Al0.0625Ga0.9375As0.1875Sb0.8125/Al0.375Ga0.625Sb on InAs(001) / HSE06 + SOC / electron barrier from the first layer into the second: 0.498 eV / hole barrier from the first layer into the second: 0.066 eV / calculated first layer's gap: 0.500 eV / calculated second layer's gap: 1.064 eV
Si–Si1−xGex (x = 0.875) heterointerface (substrate: Si0.75Ge0.25(001)) / HSE06 + SOC / electron barrier from the first layer into the second: 0.486 eV / hole barrier from the first layer into the second: -0.792 eV / calculated first layer's gap: 0.961 eV / calculated second layer's gap: 0.654 eV
CdS/Hg0.3125Mg0.6875S0.875Te0.125 on InP(001) / HSE06 + SOC / electron barrier from the first layer into the second: 0.276 eV / hole barrier from the first layer into the second: -0.288 eV / calculated first layer's gap: 2.092 eV / calculated second layer's gap: 2.080 eV
AlAs1−xPx (x = 0.3125)–InxAl1−xP (x = 0.625) heterointerface (substrate: GaAs(110)) / HSE06 + SOC / electron barrier from the first layer into the second: 0.153 eV / hole barrier from the first layer into the second: -0.058 eV / calculated first layer's gap: 1.983 eV / calculated second layer's gap: 2.078 eV
In0.125Ga0.875As/GaAs0.875Sb0.125 on GaAs0.875Sb0.125(110) / HSE06 + SOC / electron barrier from the first layer into the second: 0.092 eV / hole barrier from the first layer into the second: -0.143 eV / calculated first layer's gap: 1.043 eV / calculated second layer's gap: 0.992 eV
CdS1−xSex (x = 0.75)–CdS1−xSex (x = 0.875) heterointerface (substrate: ZnSe0.125Te0.875(001)) / HSE06 + SOC / electron barrier from the first layer into the second: -0.013 eV / hole barrier from the first layer into the second: -0.067 eV / calculated first layer's gap: 1.511 eV / calculated second layer's gap: 1.431 eV
SrxPb1−xTiO3 (x = 0.5)–BiAlxSc1−xO3 (x = 0.25) heterointerface (substrate: BiAl0.25Sc0.75O3(001)) / a dielectric-dependent hybrid + SOC (remark: this method failed a lab check: barrier for electrons) / electron barrier from the first layer into the second: 0.466 eV
Si1−xGex (x = 0.4375)–Ge heterointerface (substrate: Si0.25Ge0.75(001)) / HSE06 + SOC / electron barrier from the first layer into the second: 0.352 eV / hole barrier from the first layer into the second: -0.447 eV / calculated first layer's gap: 0.798 eV / calculated second layer's gap: 0.704 eV